First-principles data

r2SCAN+rVV10 run on SiO2 (amorphous, surface OH: 4.1 nm⁻²), band of the umbrella of CH3 bonded to C (mixed with the wag of CH2 bonded to C and O; 2 modes per cell) at the reacting site after the step O-H* + SiMe3(OEt) → O-SiMe2(OEt)* + CH4, 1.5 nm² cell (remark: not checked against measurements; one small patch, and a learned potential made the glass; the product may have lower forms) finished: infrared intensity (per cell, field normal to the surface) = 1.5 km/mol